Calculated properties

PBEsol gives NbRh (Pmma) (remark: not checked against measurements; the lattice has imaginary phonons at 295 K in one or more functionals) an electron-phonon interaction constant lambda of 0.927, an a-axis transport EPC constant of 0.880, a transport electron-phonon coupling constant λtr along b of 1.17, a transport EPC constant λtr (c axis) of 0.789 and an Allen-Dynes logarithmic average phonon frequency of 12.3 meV.

RPBE predicts that B4V3 (Immm) (remark: not checked against measurements) has an electron-phonon interaction constant lambda of 0.267, an a-axis transport EPC constant of 0.267, a transport electron-phonon coupling constant λtr along b of 0.282, a transport EPC constant λtr (c axis) of 0.285 and an Allen-Dynes logarithmic average phonon frequency of 41.3 meV.

r²SCAN + SOC predicts that Cu3Au-type Ir3Zr (remark: not checked against measurements) has an electron-phonon interaction constant lambda of 0.343, a transport electron-phonon coupling constant λtr of 0.334 and an Allen-Dynes logarithmic average phonon frequency of 16.8 meV.

PBEsol gives Ag2CdMg (Fm-3m) (remark: not checked against measurements) an electron-phonon interaction constant lambda of 0.279, a transport electron-phonon coupling constant λtr of 0.290 and an Allen-Dynes logarithmic average phonon frequency of 9.00 meV.

r²SCAN + SOC predicts that L12 NbRu3 (remark: not checked against measurements) has an electron-phonon interaction constant lambda of 0.812, a transport electron-phonon coupling constant λtr of 0.777 and an Allen-Dynes logarithmic average phonon frequency of 17.3 meV.

r2SCAN predicts that B19 IrW (remark: not checked against measurements) has an electron-phonon interaction constant lambda of 0.507, an a-axis transport EPC constant of 0.520, a transport electron-phonon coupling constant λtr along b of 0.552, a transport EPC constant λtr (c axis) of 0.410 and an Allen-Dynes logarithmic average phonon frequency of 16.8 meV.

PBEsol gives Ru2Si2Y (I4/mmm) (remark: not checked against measurements) an electron-phonon interaction constant lambda of 0.287, an a-axis transport EPC constant of 0.298, a transport EPC constant λtr (c axis) of 0.300 and an Allen-Dynes logarithmic average phonon frequency of 20.7 meV.

r2SCAN predicts that hexagonal palladium silicide (remark: not checked against measurements; the phonons aren't converged) has an electron-phonon interaction constant lambda of 0.363, an a-axis transport EPC constant of 0.391, a transport EPC constant λtr (c axis) of 0.432 and an Allen-Dynes logarithmic average phonon frequency of 9.05 meV.

r2SCAN predicts that Heusler CuRh2Sn (Fm-3m) (remark: not checked against measurements) has an electron-phonon interaction constant lambda of 0.102, a transport electron-phonon coupling constant λtr of 0.108 and an Allen-Dynes logarithmic average phonon frequency of 13.0 meV.

PBEsol predicts that Au2InGa2 (P63/mmc) (remark: not checked against measurements) has an electron-phonon interaction constant lambda of 0.479, an a-axis transport EPC constant of 0.445, a transport EPC constant λtr (c axis) of 0.480 and an Allen-Dynes logarithmic average phonon frequency of 8.77 meV.

PBEsol gives Ir2Si2Y (I4/mmm) (remark: not checked against measurements) an electron-phonon interaction constant lambda of 0.317, an a-axis transport EPC constant of 0.348, a transport EPC constant λtr (c axis) of 0.311 and an Allen-Dynes logarithmic average phonon frequency of 19.9 meV.

r²SCAN + SOC predicts that Al5Ni2Zr (I4/mmm) (remark: not checked against measurements) has an electron-phonon interaction constant lambda of 0.206, an a-axis transport EPC constant of 0.240, a transport EPC constant λtr (c axis) of 0.197 and an Allen-Dynes logarithmic average phonon frequency of 23.3 meV.